Formula, Case, Method, Remark, Result
gaseous Zn(NEt2), name: (diethylamido)zinc, binary-encounter-Bethe (BEB) theory on Hartree-Fock orbitals with an ωB97M-V threshold, not checked against measurements, ionization rate constant K_iz for Maxwellian electrons at T_e = 2 eV 1e-15 m³/s; ionization rate constant K_iz for Maxwellian electrons at T_e = 3 eV 5.5e-15 m³/s
gaseous Ta(NtBu)(NEt2), name: (tert-butylimido)(diethylamido)tantalum, binary-encounter-Bethe (BEB) theory on G0W0 levels//ωB97X-D3(BJ), not checked against measurements, ionization rate constant K_iz for Maxwellian electrons at T_e = 2 eV 3.1e-15 m³/s; ionization rate constant K_iz for Maxwellian electrons at T_e = 3 eV 1.5e-14 m³/s; ionization rate constant K_iz for Maxwellian electrons at T_e = 5 eV 6.7e-14 m³/s; ionization rate constant K_iz for Maxwellian electrons at T_e = 10 eV 2.8e-13 m³/s
gaseous YH(OiPr)2, name: hydridodiisopropoxoyttrium, binary-encounter-Bethe (BEB) theory on Hartree-Fock orbitals with an ωB97M-V threshold, not checked against measurements, ionization rate constant K_iz for Maxwellian electrons at T_e = 2 eV 5.7e-16 m³/s; ionization rate constant K_iz for Maxwellian electrons at T_e = 3 eV 4.4e-15 m³/s; ionization rate constant K_iz for Maxwellian electrons at T_e = 5 eV 2.9e-14 m³/s; ionization rate constant K_iz for Maxwellian electrons at T_e = 10 eV 1.5e-13 m³/s
gaseous TiMeF2, name: difluoro(methyl)titanium, binary-encounter-Bethe (BEB) theory on Hartree-Fock orbitals with an ωB97M-V threshold, not checked against measurements, ionization rate constant K_iz for Maxwellian electrons at T_e = 2 eV 1.3e-16 m³/s